Computed values

La2IrPdCu (P4/nmm) by r2SCAN meta-GGA → mean imaginary dielectric constant ε₂ due to interband transitions at wavelengths of 800 to 2500 nm 31
monoclinic Sr2AgAu6Al (C2/m, no. 12) by r2SCAN meta-GGA → mean imaginary dielectric constant ε₂ due to interband transitions at wavelengths of 800 to 2500 nm 33
tetragonal ThRuSi3 (I4mm, no. 107) by r2SCAN meta-GGA → mean imaginary dielectric constant ε₂ due to interband transitions at wavelengths of 800 to 2500 nm 24
orthorhombic LaRu (Pnma, no. 62) by r2SCAN meta-GGA → mean imaginary dielectric constant ε₂ due to interband transitions at wavelengths of 800 to 2500 nm 39
orthorhombic TaNb5Ru6 (Cmmm, no. 65) by r2SCAN meta-GGA → mean imaginary dielectric constant ε₂ due to interband transitions at wavelengths of 800 to 2500 nm 44
Zr5Rh6Zn (Immm) by r2SCAN meta-GGA → mean imaginary dielectric constant ε₂ due to interband transitions at wavelengths of 800 to 2500 nm 33
Ti2Ni3Al (P4/mmm) by r2SCAN meta-GGA → mean imaginary dielectric constant ε₂ due to interband transitions at wavelengths of 800 to 2500 nm 30
tetragonal IrGa5 (I4/mcm, no. 140) by r2SCAN meta-GGA → mean imaginary dielectric constant ε₂ due to interband transitions at wavelengths of 800 to 2500 nm 26
Sc2RhGe2 (C2/m) by r2SCAN meta-GGA → mean imaginary dielectric constant ε₂ due to interband transitions at wavelengths of 800 to 2500 nm 28
monoclinic Au2SbSe (Cm, no. 8) by r2SCAN meta-GGA → mean imaginary dielectric constant ε₂ due to interband transitions at wavelengths of 800 to 2500 nm 16
tetragonal FeNi6Cu (P4/mmm, no. 123) by r2SCAN meta-GGA → mean imaginary dielectric constant ε₂ due to interband transitions at wavelengths of 800 to 2500 nm 40
orthorhombic HfIrAl (Cmcm, no. 63) by r2SCAN meta-GGA → mean imaginary dielectric constant ε₂ due to interband transitions at wavelengths of 800 to 2500 nm 33
cubic BaCaZnIn (F-43m, no. 216) by r2SCAN meta-GGA → mean imaginary dielectric constant ε₂ due to interband transitions at wavelengths of 800 to 2500 nm 26
tetragonal Sc3Ni4B4C3 (I4/mmm, no. 139) by r2SCAN meta-GGA → mean imaginary dielectric constant ε₂ due to interband transitions at wavelengths of 800 to 2500 nm 33
monoclinic PdPtSb4 (P21/c, no. 14) by r2SCAN meta-GGA → mean imaginary dielectric constant ε₂ due to interband transitions at wavelengths of 800 to 2500 nm 26
Ba4Au (Pm-3m) by r2SCAN meta-GGA → mean imaginary dielectric constant ε₂ due to interband transitions at wavelengths of 800 to 2500 nm 26
LaYAuSi3 (Fmmm) by r2SCAN meta-GGA → mean imaginary dielectric constant ε₂ due to interband transitions at wavelengths of 800 to 2500 nm 24
MgZr2Al3 (R-3m) by r2SCAN meta-GGA → mean imaginary dielectric constant ε₂ due to interband transitions at wavelengths of 800 to 2500 nm 32
orthorhombic La3PdAg2 (Cmmm, no. 65) by r2SCAN meta-GGA → mean imaginary dielectric constant ε₂ due to interband transitions at wavelengths of 800 to 2500 nm 27
monoclinic Sc4Ga5Si2 (P2/m, no. 10) by r2SCAN meta-GGA → mean imaginary dielectric constant ε₂ due to interband transitions at wavelengths of 800 to 2500 nm 37
MgZr2N (R3m) by r2SCAN meta-GGA → mean imaginary dielectric constant ε₂ due to interband transitions at wavelengths of 800 to 2500 nm 23
tetragonal AgCu2TeSe4 (I-42m, no. 121) by r²SCAN+rVV10 → mean imaginary dielectric constant ε₂ due to interband transitions at wavelengths of 800 to 2500 nm 12
tetragonal Zr4AlGe (P4/mcc, no. 124) by r2SCAN meta-GGA → mean imaginary dielectric constant ε₂ due to interband transitions at wavelengths of 800 to 2500 nm 32
tetragonal Hf2BiSb (P4mm, no. 99) by r2SCAN meta-GGA → mean imaginary dielectric constant ε₂ due to interband transitions at wavelengths of 800 to 2500 nm 15
ZrNiSb (P-6m2) by r2SCAN meta-GGA → mean imaginary dielectric constant ε₂ due to interband transitions at wavelengths of 800 to 2500 nm 18
tetragonal Nb4Ru4Ir (I4/mmm, no. 139) by r2SCAN meta-GGA → mean imaginary dielectric constant ε₂ due to interband transitions at wavelengths of 800 to 2500 nm 52
Ca2Pt7Si12 (P-3) by r2SCAN meta-GGA → mean imaginary dielectric constant ε₂ due to interband transitions at wavelengths of 800 to 2500 nm 33
monoclinic Sc3Al2Ge4 (C2/m, no. 12) by r2SCAN meta-GGA → mean imaginary dielectric constant ε₂ due to interband transitions at wavelengths of 800 to 2500 nm 28
orthorhombic Ba2BiAs2 (Immm, no. 71) by r²SCAN+rVV10 → mean imaginary dielectric constant ε₂ due to interband transitions at wavelengths of 800 to 2500 nm 12
Ca8LaPd6 (R-3) by r2SCAN meta-GGA → mean imaginary dielectric constant ε₂ due to interband transitions at wavelengths of 800 to 2500 nm 37
tetragonal MnFe2AuN (P4/mmm, no. 123) by r2SCAN meta-GGA → mean imaginary dielectric constant ε₂ due to interband transitions at wavelengths of 800 to 2500 nm 24
trigonal TiVSnC (P-3m1, no. 164) by r2SCAN meta-GGA → mean imaginary dielectric constant ε₂ due to interband transitions at wavelengths of 800 to 2500 nm 34